First-principles data

At the DD-r2SCANH level, C14H14Cl2HgN2O (#2) shows a calculated Eg^dir of 4.362 eV.

According to DFT-r2SCAN, Ba2 P2 Zn1 (#36) has a density of 4.436 g/cc, an average nearest-neighbor distance of 2.735 angstrom, a lattice constant a of 4.278 angstrom, a b lattice parameter of 18.05 angstrom, a c-axis lattice parameter of 7.796 angstrom and an average distance from the Zn site to its 3 nearest neighbors of 2.428 angstrom.

According to evGW@r2SCAN, zinc metatitanate (#62) has a calculated bandgap energy of 4.54 eV. Experimentally, ZnTiO3 (R-3) has a band gap of 3.1 eV.

At the SCC-DFTB+LJ (tight binding) level, n-butane (C4H10) (at 2 GPa) shows a calculated bandgap energy of 12.58 eV.

According to MACE-MPA-0 (machine-learned potential), O6 Pb2 Si1 Ti1 (#123) has a formation energy from the elements of -2.19 eV per atom.

According to DFT-PBEsol, Ba1 Cu2 Si1 Te4 (#23) has an optical reflectance for 589 nm light of 38.61 %, a refractive index at 589 nm of 3.994, an extinction coefficient k at 589 nm of 1.041, a refractive index at 193 nm of 1.304 and an extinction coefficient k at 193 nm of 2.133.

According to HSEsol, MgLaIrGe2 (I-4m2) (+2.4% uniaxial strain along [001]) has a density of states within about 0.2 eV of the Fermi energy of 0.310 states/eV per atom, an E_strain of 5.507 meV/atom and a longitudinal stress in uniaxial tension (+) or compression (−) of 3.739 GPa.

At the MS0 level, CdI2-type vanadium(IV) telluride (+3% biaxial strain in the (0001) plane) shows a density of states within about 0.2 eV of the Fermi energy of 0.562 states/eV per atom, a mean magnitude of the group velocity on the Fermi surface of 3.337 10⁵ m/s, a near-EF spin polarization of 61.64 % and a maximum spin magnetic moment on a single atom of 1.589 μ_B.